First-principles data

At the DFT-PBEsol level, a substitutional Mn impurity at the Co site (next to 8 Co and 4 Ti) in tetragonal Ti₂RhCo₅ (I4/mmm) (on 1 of 20 sublattice sites) shows a substitution energy of 0.17 eV. At the GAM level, monoclinic HfSi₂ (hafnium disilicide) (C2/c) (remark: doubtful: it relaxed to a cell whose proportions differ from the given one's by over 8%) shows a density of states within about 0.4 eV of the Fermi level of 0.264 states/eV per atom. According to DFT-PBEsol, orthorhombic VCr₂Pt₈ (Immm) (remark: without LO-TO splitting) has a highest zone-center phonon frequency of 265 cm⁻¹. According to DFT-HSE06, the (0 0 1) surface plane of monoclinic Sc₂Ta₃C₄ (C2/m) (d_slab = 13.7 Å) (remark: doubtful: it includes the strain energy of another functional's geometry) has a surface energy of 1.76 J/m². At the PBEsol+DMFT level, a (001) film of DyTiGe (about 8 Å thick, with Sc for the outermost Dy) shows a theoretical band gap of 0.00 eV. According to DFT-PBEsol, Tl substituting for In in InNbO4 (P2/c) (1 in 4) has a theoretical widest gap near the Fermi level of 2.636 eV and a theoretical gap between filled and empty levels of 2.636 eV. At the DFT-HSE06 level, Ge substituting for Sn (site 1 of 3) in Sn2OF5 (C2/m) (12.5% Ge) shows a lattice constant a of 9.161 Å, a lattice constant b of 6.556 Å, a lattice constant c of 8.509 Å, a mean distance from the doped site to its 6 nearest neighbours of 1.862 Å and a change in volume per atom of -2.624 %. According to mBEEF, Au4Al3 (Fmmm) has a theoretical band gap of 0.00 eV. According to DFT-PBEsol, the (010) surface of Zn3Se2Te (Cc) (12.3 Å film) has a theoretical band gap of 1.63 eV. According to DFT-r2SCAN, monoclinic ZnGePAs (Cc) has a lattice constant a of 7.870 Å, a lattice constant b of 7.863 Å and a lattice constant c of 6.719 Å. According to PET-OMAD-S (machine-learned potential), orthorhombic Mo₃Pt₅ (Cmmm) has a volume of 14.9 Å³ per atom. According to vdW-DF, a substitutional Zn impurity at the Co site in tetragonal CsCo₂Se₂ (I4/mmm) (dopant: Zn, 25%) has a density of states within about 0.4 eV of the Fermi level of 0.632 states/eV per atom, a spin polarisation near the Fermi level of -79.46 %, a net spin moment of the cell of 6.995 μB and a largest spin moment on one atom of 1.998 μB. According to r2SCAN+rVV10, Br substituting for Se (site 2 of 6) in In5Ga3Se6S2 (P3m1) (4.17% Br) has a theoretical gap between filled and empty levels of 0.000 eV. At the DFT-r2SCAN level, monoclinic MnAg₈Cu₂ (C2/m) shows a theoretical band gap of 0.00 eV. At the DFT-PBEsol level, the (11-20) surface plane of trigonal KLiMnCl₆ (P312) (d_slab = 12.5 Å) shows a largest spin moment on one atom of 2.779 μB. At the DFT-PBEsol level, the (0 0 1) surface plane of orthorhombic CaO₂ (calcium dioxide) (Immm) (d_slab = 11.4 Å) shows an ionization potential of 3.82 eV. According to DFT-HSE06, rhombohedral Ba₃Ca₃AsP₅ (R3) has a density of 3.589 g/cm³, a mean distance to the nearest neighbour of 2.717 Å, a lattice constant a of 8.097 Å, a lattice constant c of 18.63 Å, a mean distance from As to its nearest neighbour of 2.406 Å and a mean distance from P to its nearest neighbour of 2.316 Å. According to DFT-PBEsol, the (0 1 0) surface plane of orthorhombic Zr₆IrCu₅ (Cmmm) (d_slab = 20.4 Å) (remark: doubtful: the cells may differ in a second way, such as a distortion that only some of them made, so their differences needn't come from the stated change) has a surface energy of 1.80 J/m². At the r2SCAN+rVV10 level, neutral Ti on the Zn site (next to 1 Ti, 6 Zn and 7 Zr) in orthorhombic Zr₅TiZn₆ (Cmmm) (supercell of 36 atoms) shows a density of states within about 0.4 eV of the Fermi level of 0.689 states/eV per atom. At the DFT-HSE06 level, the (11-20) surface plane of hexagonal LiBaBi (P6₃/mmc) (d_slab = 5.0 Å) shows a surface energy of 0.52 J/m². At the DFT-HSE06 level, a neutral Cu-on-Al antisite in CuZn2Al (I4/mmm) (36-atom cell, from the pure elements) (remark: doubtful: it includes the strain energy of another functional's geometry) shows a formation energy of -0.47 eV. According to r2SCAN+D3(BJ), the (0 0 1) surface plane of monoclinic CsTeSe₃ (P2₁/c) (d_slab = 13.1 Å) has a surface energy of 0.26 J/m². According to DFT (LDA), the (0 0 1) surface plane of tetragonal SnGe₂ (I4₁/amd) (hydrogen-terminated film, 18.0 Å thick) has a surface energy relative to the bulk and H2 molecules of 0.204 J/m². According to DFT-HSE06, a substitutional Sn impurity at the Ge site in tetragonal Ta₂Ge (I4/mcm) (dopant: Sn, 12.5%) has a density of states within about 0.4 eV of the Fermi level of 0.458 states/eV per atom. According to HISS, the (1 0 1) surface plane of tetragonal Hf₃Zn₂ (P4/mmm) (d_slab = 6.3 Å) has a work function of 4.14 eV. At the DFT-r2SCAN level, monoclinic Pd₄PtAg₃ (Pm) shows a density of 12.46 g/cm³, a mean distance to the nearest neighbour of 2.757 Å, a lattice constant a of 5.606 Å, a lattice constant b of 2.788 Å, a lattice constant c of 8.491 Å and a β of the conventional cell of 108.6 °. According to DFT-HSE06, the (1 1 0) surface plane of tetragonal V₈Ir (I4/mmm) (d_slab = 6.3 Å) (remark: doubtful: it includes the strain energy of another functional's geometry) has a surface energy of 3.21 J/m². At the vdW-DF-cx level, the (1 1 0) surface plane of orthorhombic Y₂Ni₃ (Cmce) (d_slab = 8.8 Å) (remark: doubtful: it includes the strain energy of another functional's geometry) shows a surface energy of 1.80 J/m². As measured, YbCu2Si2 (I4/mmm) has a = 3.923, c = 9.987 Å (ThCr2Si2 type, powder, 300 K, X-ray diffraction). At the DFT-r2SCAN level, YbCu2Si2 (I4/mmm) shows a lattice constant a of 3.960 Å, a lattice constant c of 9.883 Å, a density of 7.635 g/cm³, a mean distance to the nearest neighbour of 2.488 Å and a shortest distance between two atoms of 2.333 Å. According to TM, a neutral vacancy on the Hf sublattice (11-fold site) in trigonal Hf₆NiSe₂ (P31m) (27 atoms per supercell, pure elements as reference) (remark: doubtful: it includes the strain energy of another functional's geometry) has a formation energy of 2.01 eV. At the DFT-HSE06 level, a substitutional La impurity at the Ti site in cubic Ti₃Sn (Pm-3m) (on 1 of 24 sublattice sites) shows a density of states within about 0.4 eV of the Fermi level of 0.877 states/eV per atom. According to DFT-PBEsol, the (001) surface of CmAs (Fm-3m) (11.6 Å film) has a net magnetic moment of 3.49 μB per atom.